Simulation summary

DFT-PBEsol run on ScSb₂InO₆ (R3) finished: θD from elastic constants = 306.6 K
DFT-PBEsol run on KTlI₂ (R3m) finished: θD from elastic constants = 103.9 K
DFT-PBEsol run on NbMo₅ (Cmmm) finished: θD from elastic constants = 454.4 K
DFT-PBEsol run on Pd₂AuAl (P4/mmm) finished: θD from elastic constants = 285.0 K
DFT-PBEsol run on K2Mg2SbP (P21/m), 2 + 2 superlattice finished: θD from elastic constants = 267.6 K
DFT-PBEsol run on PtInSi (F-43m) finished: θD from elastic constants = 169.8 K
DFT-PBEsol run on PbSiS₂Se₂ (C2) finished: θD from elastic constants = 149.6 K
DFT-PBEsol run on HgZn3Te4 (P3m1) finished: θD from elastic constants = 191.6 K
DFT-PBEsol run on ordered Ba₀.₇₅Ca₀.₂₅Te (P4/mmm) finished: θD from elastic constants = 186.8 K
HISS run on CaAl2S4 (I422) finished: θD from elastic constants = 380.3 K
PBEsol0+SOC run on SrAsH (P2₁/m) finished: θD from elastic constants = 282.9 K
Hartree-Fock run on Ca₂SrWO₆ (C2/m) finished: θD from elastic constants = 432.5 K
DFT-PBEsol run on Li₂BaSiS₄ (I4̄2m) finished: θD from elastic constants = 332.7 K
DFT-PBEsol run on AgAl₃P₂Te₂ (P4̄m2) finished: θD from elastic constants = 279.9 K
DFT-PBEsol run on Y₂BiSbTe₆ (Pm) finished: θD from elastic constants = 172.4 K
DFT-PBEsol run on ordered Cs₀.₅K₀.₅TlO (Cm) finished: θD from elastic constants = 147.6 K
DFT-PBEsol run on ordered Mg₀.₅Zn₀.₅SnO₃ (R3) finished: θD from elastic constants = 475.4 K
DFT-PBEsol run on LaPtAuIn (R3m) finished: θD from elastic constants = 184.3 K
DFT-PBEsol run on HfIrSn (F4̄3m) finished: θD from elastic constants = 232.8 K
DFT-PBEsol run on Lu₂AgC (R3̄m) finished: θD from elastic constants = 249.9 K
DFT-PBEsol run on CaAg₂S₂ (P3̄m1) finished: θD from elastic constants = 292.6 K
DFT-PBEsol run on AgAlGeS₄ (I4̄) finished: θD from elastic constants = 270.3 K
PET-OMat-S (machine-learned potential) run on cadmium metastannate (R3̄c) finished: θD from elastic constants = 410.5 K
GFN1-xTB (tight binding) run on Ag4I3Br (I-42m) finished: θD from elastic constants = 129.6 K